Computed values

Task: estimate the PBEsol+SOC result for tetragonal Ni2Sc3Zn [P4/mmm, no. 123] (remark: doubtful).
Answer: density of states within about 0.2 eV of the Fermi level 0.715 states/eV per atom

Q: What does MS2 give for trigonal Ga2GeNi2 [P-3m1, no. 164]?
A: The density of states within about 0.2 eV of the Fermi level is 0.268 states/eV per atom.

Q: What does SOGGA11 give for Ti3Ir2ZnGa2Al [Amm2]?
A: The density of states within about 0.2 eV of the Fermi level is 0.802 states/eV per atom.

Q: What does r²SCAN give for Ti3Mn2Fe [P4/mmm] (+3% biaxial strain in the (001) plane) (remark: doubtful)?
A: The density of states within about 0.2 eV of the Fermi level is 1.069 states/eV per atom, the spin polarisation near the Fermi level is -39.41 %, the largest spin moment on one atom is 2.782 μB, the energy relative to the unstrained cell is 13.11 meV/atom and the mean in-plane stress, positive in tension is 3.066 GPa.